transition-state theory on ωB97M-V//r2SCAN+rVV10 gives (benzene)(1,3-cyclohexadiene)ruthenium adsorbed on a full inhibitor layer of (dimethylamino)trimethylsilane (bound by SiMe3(NMe2) + H* → SiC3H9* + C2H7N; 2.8 per nm²) on OH-terminated amorphous SiO₂ (4.1 OH nm⁻²) (1.45 nm² cell, gas at 10 Pa) (remark: not checked against measurements; one patch of a glass that a learned potential made; the slab has a lower form; with estimated vibrations) a log10 of the equilibrium fractional coverage by the intact molecule, ignoring reactions (250 °C) of -7.4. transition-state theory on rev-vdW-DF2//r2SCAN+rVV10 gives (cyclopentadienyl)tris(dimethylamido)hafnium adsorbed on a full inhibitor layer of butanethiol (bound by BuSH → C4H9* + S* + ½ H2; 2.7 per nm²) on bare W(110) surface (1.48 nm² cell, gas at 10 Pa) (remark: not checked against measurements; with estimated vibrations) a log10 of the equilibrium fractional coverage by the intact molecule, ignoring reactions (250 °C) of -8.3. transition-state theory on HSE06-D3(BJ)//r2SCAN+rVV10 gives tris(tert-butoxy)(hydroxy)silane adsorbed on amorphous Si3N4 with 4.3 NH2 and 4.3 NH per nm² (1.16 nm² cell, gas at 10 Pa) (remark: not checked against measurements; crowded by its periodic images; one patch of a glass that a learned potential made; the slab has a lower form) a log10 of the equilibrium fractional coverage by the intact molecule, ignoring reactions (250 °C) of -1.1. transition-state theory on r2SCAN+rVV10 gives MoOCl4 adsorbed on a full inhibitor layer of butanethiol (bound by BuSH → C4H9S* + ½ H2; 5.6 per nm²) on TiN(100) (clean surface) (1.78 nm² cell, gas at 10 Pa) (remark: not checked against measurements; its electronic state is in doubt; the adsorbed precursor is ionized, so this holds only at about one per cell; the reference layer relaxed to a lower form; with estimated vibrations) a log10 of the equilibrium fractional coverage by the intact molecule, ignoring reactions (400 °C) of -4.6. transition-state theory on optB88-vdW//r2SCAN+rVV10 predicts that tetrakis(dimethylamido)hafnium adsorbed on a full inhibitor layer of HCOOH (bound by HCOOH → CHO2* + ½ H2; 7.6 per nm²), less one molecule per cell, on bare Ru(0001) surface (1.57 nm² cell, gas at 10 Pa) (remark: not checked against measurements; with estimated vibrations) has a log10 of the equilibrium fractional coverage by the intact molecule, ignoring reactions (250 °C) of -5.6. transition-state theory on r2SCAN+rVV10 predicts that (cyclopentadienyl)tris(dimethylamido)hafnium adsorbed on a full inhibitor layer of methanesulfonic acid (bound by MeSO3H + OH* → CH3SO3* + H2O; 4.2 per nm²) on OH-terminated amorphous HfO₂ (6.7 OH nm⁻²) (1.19 nm² cell, gas at 10 Pa) (remark: not checked against measurements; one patch of a glass that a learned potential made; with estimated vibrations) has a log10 of the equilibrium fractional coverage by the intact molecule, ignoring reactions (250 °C) of -8.7. transition-state theory on r2SCAN+rVV10 predicts that tricarbonyl(trimethylenemethane)ruthenium adsorbed on a full inhibitor layer of trichloro(propyl)silane (bound by Si(nPr)Cl3 → SiC3H7Cl2* + Cl*; 2.0 per nm²), less one molecule per cell, on bare Cu(111) surface (1.48 nm² cell, gas at 10 Pa) (remark: not checked against measurements; with estimated vibrations) has a log10 of the equilibrium fractional coverage by the intact molecule, ignoring reactions (250 °C) of -1.4. transition-state theory on r2SCAN+rVV10 gives Mo(CO)6 adsorbed on a full inhibitor layer of hexafluoroacetylacetone (enol) (bound by Hhfac + OH* → C5HO2F6* + H2O; 2.7 per nm²), less one molecule per cell, on amorphous Al2O3 with 7.2 OH per nm² (1.11 nm² cell, gas at 10 Pa) (remark: not checked against measurements; one patch of a glass that a learned potential made; the slab has a lower form; with estimated vibrations) a log10 of the equilibrium fractional coverage by the intact molecule, ignoring reactions (250 °C) of -7.5. transition-state theory on rev-vdW-DF2//r2SCAN+rVV10 predicts that Mo(CO)6 adsorbed on a full inhibitor layer of trimethylamine (bound by NMe3 → C3H8N* + ½ H2; 3.3 per nm²) on bare Mo(110) surface (1.54 nm² cell, gas at 10 Pa) (remark: not checked against measurements; it binds more strongly between the inhibitors; with estimated vibrations) has a log10 of the equilibrium fractional coverage by the intact molecule, ignoring reactions (250 °C) of -9.1. transition-state theory on rev-vdW-DF2//r2SCAN+rVV10 predicts that SiH3Cl adsorbed on clean p(2×2)-reconstructed Si(100) surface with asymmetric dimers (1.18 nm² cell, gas at 10 Pa) (remark: this method missed its lab check on desorption) has a log10 of the equilibrium fractional coverage by the intact molecule, ignoring reactions (250 °C) of -7.3.